CuRhRuTa in No. 216 by DFT-r2SCAN -> formation energy -0.31 eV/atom
CuNi4Si in No. 12 by DFT-r2SCAN -> formation energy -0.20 eV/atom